DFT results

Calculations on the (010) facet of AuCuSn₈ [C222, #21] (slab thickness = 12.2 Å) with GGA-PBE yield a near-Fermi-level density of states (DOS, window half-width ≈ 0.2 eV) of 0.514 states/eV per atom.

With GGA-PBEsol, we obtain for the (010) surface of IrCo5 [Cmmm] (5.3 Å film) a near-Fermi-level density of states (DOS, window half-width ≈ 0.2 eV) of 1.904 states/eV per atom, a DOS spin polarization near E_F of -49.41 % and a largest atomic spin magnetic moment of 1.889 μB.

Calculations on the (111) facet of face-centered cubic Ru (slab thickness = 6.5 Å) with r²SCAN yield a near-Fermi-level density of states (DOS, window half-width ≈ 0.2 eV) of 0.929 states/eV per atom.

With GGA-PBEsol, we obtain for the (010) facet of ordered Hf₀.₅Ti₀.₅Si [Pmc2₁, #26] (slab thickness = 10.2 Å) a near-Fermi-level density of states (DOS, window half-width ≈ 0.2 eV) of 0.690 states/eV per atom.